Calculated properties

We ran HSE12s on FeCoPd4Ni10 intermetallic in C2/m, No. 12 and found that its density of states within about 0.4 eV of the Fermi level is 0.246 states/eV per atom, its spin polarisation near the Fermi level is -22.08 % and its largest spin moment on one atom is 3.400 μB. When the iron zinc silicide Fe6ZnSi in P-6m2, No. 187 is calculated with MS2, the magnetic moment is 1.65 μB per atom.